According to rev-vdW-DF2, gaseous Ho(O2CtBu)3 in the saturated vapor over solid Ho(O2CtBu)3 (chain structure, space group P63/m, an ordered model of a disordered crystal) (remark: this method missed its lab check on differences between like compounds; melting and decomposition are ignored; this method overstates metal-organics' vapor pressures, on average over tenfold; the volume may be wrong, to judge by measurements; a very soft mode may overstate the entropy and pressure; this functional's sublimation energies depend on the pseudopotentials) has a mole fraction (at the temperature where the vapor pressure is 1 Torr) of 0.95.

At the PBE0-D4//rev-vdW-DF2 level, gaseous In2(C6H12NO)2(Me)4 in the saturated vapor over solid In2(C6H12NO)2(Me)4 (C6H12NO has SMILES CC([O-])=NC(C)(C)C) (molecular crystal, space group P-1, hypothetical packing copied from the Al analogue) (remark: the same calculation in rev-vdW-DF2 missed its lab check on differences between like compounds; melting and decomposition are ignored; this method overstates metal-organics' vapor pressures, on average over tenfold) shows a mole fraction (at the temperature where the vapor pressure is 1 Torr) of 0.63.